Simulation summary

* the second intermediate in the aqueous cleavage of the Si-Ge bond of SiH2(GeH3)-GeH3 (a cluster model of SiGe) by HF2⁻, 6 further explicit waters, etchant at 1 mol/L, associative path; at this point: with the bond broken and a new group on the center: ωB97M-V/SMD//B3LYP-D4 intrinsic atomic orbital (IAO) charge on the Si center 0.93 e, IAO-derived partial atomic charge on the Ge being displaced -0.39 e, Wiberg index of the Si–F bond just formed 0.56
* wurtzite ZnO, substitutional Mn impurity at the Zn site (Mn_Zn), charge 0, spin 5/2, about C3v symmetry, nucleus: Mn with 4 O at 2.03 to 2.04 Å, part of the defect and with the most spin: r2SCAN on HSE06 geometries (remark: transition-metal guests' couplings missed their lab check; the orbital term is left out, and may be large) ⁵⁵Mn isotropic hyperfine coupling constant -107 MHz, ⁵⁵Mn dipolar HFC constant (A∥ − A_iso)/2 0.01 MHz
* IrO2 (space group P42/mnm), substitutional Rh impurity at the O site (Rh_O), chemical-potential range limited by precipitation of the pure elements or by vacancies forming spontaneously, without other compounds as competing phases: DFT-r2SCAN (remark: not checked against measurements) heat of solution of bulk rhodium at the Ir-rich limit 4.96 eV, heat of solution of bulk rhodium at the O-rich limit 6.39 eV
* initial complex of Sc(CH3)Br2 with Al(CH3)3 on the gas-phase ligand-exchange pathway to Sc(CH3)2Br + Al(CH3)2Br, spin multiplicity 1: ωB97X-D3(BJ) entropy with respect to the infinitely separated reactants (298 K, 1 bar) -211.8 J/(mol K), Sc–Al distance for the extra bond between the two reactants 2.78 Å, order of the additional scandium-aluminum bond between the two reacting species from Mayer analysis 0.18, C–Al distance for the extra bond between the two reactants 2.12 Å, order of the additional carbon-aluminum bond between the two reacting species from Mayer analysis 0.55, Hirshfeld fragment charge (first reactant) -0.02 e
* 2H-phase MoTe2 (P63/mmc) with 6.25% substitution of O for Te (dopant density 1.6×10²¹ cm⁻³), non-SOC calculation, bulk layered phase, ordered array of charge-neutral dopants, undoped lattice constants from r2SCAN+rVV10: TASK on r2SCAN+rVV10 geometries (remark: not checked against measurements) energy of the conduction valley at K relative to the band edge in the undoped host 0.027 eV, change on doping in the energy of the conduction valley at K relative to the band edge -0.245 eV, depth of the valence valley at K below the valence band edge in the undoped host 0.040 eV, Δ(E_VBM − E_K) of the valence valley at K on doping 0.343 eV
* splitting of CH2C(CH)CH2* into CH2CCH* and CH2* on the Ni2Al3(10-11) surface with aluminum as the outermost layer: optB88-vdW//rev-vdW-DF2 (remark: the same calculation in rev-vdW-DF2 missed its lab check) activation energy (E_a) relative to the adsorbed reactant state 1.65 eV
* SiO2 on Si0.75Ge0.25(001) strained to Si, Si dangling bond (backed by two Si and one Ge, a centre of the Pb family) with As in place of the Si near the interface, 0.9 Å into the Si0.75Ge0.25 from interface 1: HISS (remark: one site in one model; shallow levels aren't counted) stable charge state q for E_F anywhere in the Si0.75Ge0.25 band gap 0.00 e
* B1 MgO, substitutional Pb impurity at the Mg site (Pb_Mg), q = +1, S = 1/2, near-Oh symmetry: DFT-HSE06 total net spin on magnesium atoms 0.02 electrons, total net spin on oxygen atoms 0.68 electrons, total net spin on lead atoms 0.29 electrons
* single interstitial V atom in a-Ti38B25N37, inserted into the largest voids, then relaxed, average over sites: PBEsol on r2SCAN geometries (remark: not checked against measurements; a learned potential made the glass; the glass settled further at some sites) formation energy in the V-rich limit (bulk V reference) -0.99 eV
* NiSi (space group Pnma), Zr randomly substituted for Si, c = 3.1/100 per lattice site, or 6% relative to Si sites only, static ions, directional average: LDA + Kubo-Greenwood on PBEsol geometries (remark: many defects may have changed form on relaxing) residual resistivity ρ_0 76.9 μΩ cm, ratio of residual resistivity ρ_0 to defect content 25 μΩ cm per % of sites
* hydroxylated (101) face of α-cristobalite SiO2 with 4.9 OH nm⁻² present as single silanols, band of the bend of OH bonded to Si (mixed with the wag of CH2 bonded to C and N; the higher in wavenumber of 2 such; one mode per cell) at the reacting site after the step O-H* + SiMe3(NC4H8) → O-SiMe2(NC4H8)* + CH4, cell covering 1.6 square nanometres: r2SCAN+rVV10 (remark: not checked against measurements; the product may have lower forms) IR intensity per cell with the field normal to the surface 22 km/mol
* Ti(CH3)Cl3 adsorbed on the Al-terminated (110) face of Al3Ti after preadsorption of 3.6 CH3CH(CH2)CH3 species per nm², 1.4 nm² of surface per periodic cell: optB88-vdW//rev-vdW-DF2 (remark: the same calculation in rev-vdW-DF2 missed its lab check on clean surfaces; it binds differently on the clean surface) ΔE_ads relative to the clean surface (positive = weaker adsorption) 1.48 eV
* a single Na adatom on Si(111), with one F on each top Si atom: r2SCAN+rVV10 (remark: this method missed its lab check on metal adatoms; may depend on the cell and k-mesh; an idealized termination) adsorption energy relative to the free atom (negative = bound) -2.417 eV
* hydroxylated α-Al2O3(0001) (15.3 bridging OH/nm²), band of the antisymmetric Hf-O stretch of OH bonded to Hf (the lower in wavenumber of 2 such; one mode per cell) at the reacting site before the step O-H* + O-Hf(OH)3* → (O)2Hf(OH)2* + H2O (earlier: HfCl4 binds at O-H and loses Cl as HCl, then H2O replaces the grafted group's Cl with OH, releasing HCl (three times)), cell covering 1.4 square nanometres: rev-vdW-DF2 (remark: not checked against measurements; less sure, as it couples to atoms that were held) IR intensity per cell with the field normal to the surface 7.7 km/mol
* amorphous InGaO_x (In/Ga = 2/1), In atom (bonded to 6 O; 2.75 Å from the defect) at an O vacancy (charge +2; the missing O was bonded to 4 In; nearest metals In at 1.8 Å, In at 2.3 Å, In at 2.5 Å, In at 2.8 Å and Ga at 3.5 Å): DFT-r2SCAN (remark: such values missed their lab check, which had only other elements; a learned potential made the glass; includes a lasting rearrangement of the glass) C_Q(¹¹⁵In) 145 MHz, η (EFG) 0.63
* amorphous oxide with a metal composition of In:Ga:Zn = 1:4:1, O atom (bonded to 3 Ga; 3.72 Å from the defect) at interstitial H (charge -1; as a hydroxyl; nearest metals Zn at 2.3 Å, Ga at 2.3 Å, In at 2.5 Å, Ga at 2.8 Å and Ga at 3.0 Å): HSE06 on r2SCAN geometries (remark: such values missed their lab check; a learned potential made the glass; metals trap two of the electrons, and in HSE06 such forms are almost never as stable as charge +1) ¹⁷O NMR quadrupolar coupling parameter C_Q 4.35 MHz
* bare Au(111), ordered monolayer of the phosphonic acid C12H11O3P (R-PO(OH)2 → RPO3H* + ½ H2, R = biphenyl-4-yl), 4.58 molecules per nm², 2 per cell: optB88-vdW on rev-vdW-DF2 geometries (remark: not checked against measurements; without the herringbone reconstruction) energy of reaction per attached molecule starting from the unfunctionalised substrate and the gas (negative if downhill) -1.48 eV
* product-side complex on the gas-phase ligand-exchange pathway from SiHCl3 + Ga(CH3)3 to SiHCl2CH3 + Ga(CH3)2Cl, spin multiplicity 1: PBE0-D3(BJ)//ωB97X-D3(BJ) (remark: not checked against measurements) relative enthalpy at 298 K (vs. separated reactants) -102.5 kJ mol⁻¹
* amorphous HfO2 on monolayer WS2, O atom (bonded to 3 Hf at 2.00 to 2.18 Å; 2.4 Å from the defect's centre; 4.1 Å into the amorphous HfO2 from the interface) at an O vacancy (charge +1; spin moment 1 μB; 3.2 Å into the amorphous HfO2 from the interface) in a stack: PBEsol ΔSCF on HSE06+D3(BJ) geometries (remark: atoms' shifts narrowly missed their lab check; one small model of the interface) initial-state O 1s CLS vs. the mean line of the defect-free a-HfO2 interior 0.46 eV, total minus initial-state O 1s BE shift, both measured from the mean line inside the amorphous HfO2 with the defect absent -0.11 eV
* near-interface oxygen vacancy in a-La2O3/a-HfO2, distance to interface 1 = 2.3 Å, in a-HfO2, Hf coordination number 3: HISS (remark: one site in one model; not converged with the cell's size; a lower structure may be missing; the same calculation in HSE06 missed its lab check) Hubbard U of the defect level, U_eff, with q = +1 as the middle charge state 0.37 eV
* amorphous Ga-Zn oxide (Ga:Zn = 1:1), O atom (bonded to 1 Ga and 2 Zn; 2.74 Å from the defect) at interstitial H (charge +1; as a hydroxyl; nearest metals Ga at 2.4 Å, Zn at 2.5 Å, Ga at 2.6 Å, Zn at 3.1 Å and Zn at 3.1 Å): DFT-r2SCAN (remark: not checked against measurements; a learned potential made the glass; includes a lasting rearrangement of the glass; without the cell's charged background, about 0.2 eV higher per unit of positive charge; with the core hole its sign may differ) ΔE_B(O 1s, initial state) with respect to the pristine-film O average -0.32 eV, initial-state oxygen 1s core-electron binding energy minus that of the same atom without the defect 0.01 eV
* initially bare GaN(10-10), after replacing 2 N by 3 O at 4.1 places per nm², simulation cell with a 0.99 nm² cross-section parallel to the surface: r2SCAN+rVV10 (remark: from a provisional projection) arithmetic mean of the O-Ga ICOHP over added O atoms bonded to 3 Ga -5.48 eV, mean BO(O–Ga) by ICOBI, added O bonded to 3 Ga 0.57
* one tin atom adsorbed on a 1T-phase PtSe2 monolayer: r2SCAN+rVV10 (remark: may depend on the cell and k-mesh) shortest adatom–Se bond length at the global-minimum site 2.76 Å, elevation above the unadsorbed surface's outermost atom at the energetically lowest site 1.80 Å, Bader charge in the most favourable adsorption site 0.78 e, magnitude of the adatom's Hirshfeld magnetic moment (spin only) at the lowest-energy site 0.11 μB
* monoclinic (P21/c) Hf0.5Zr0.5O2 with Gd on 12.5% of the cation sites, Si on 6.25% of the cation sites and compensating vacancies on 3.12% of the O sites, stress-free, one quasi-random Hf13Zr13Gd4Si2O62 cell: r2SCAN+rVV10 mean Z* of Gd 3.96 e, mean Z* of Hf 5.10 e, mean Z* of Zr 5.17 e, mean Z* of Si 3.92 e, mean Z* of O -2.53 e